First-principles data

| formula | case | functional | remark | C_Q(⁷¹Ga) [MHz] | electric field gradient asymmetry parameter |
|---|---|---|---|---|---|
| amorphous InGaZnO<sub>4</sub> generated with a cooling rate of 270 K/ps | Ga atom (bonded to 4 O; 3.91 Å from the defect) at an O vacancy holding one H (charge -1; as H on metal; the missing O was bonded to 2 In, 1 Ga and 1 Zn; nearest metals Ga at 1.8 Å, Zn at 1.9 Å, In at 2.3 Å, In at 3.5 Å and In at 3.6 Å) | r2SCAN | such values missed their lab check; a learned potential made the glass; metals trap two of the electrons, and in HSE06 such forms are almost never as stable as charge +1; includes a lasting rearrangement of the glass | 17.9 | 0.75 |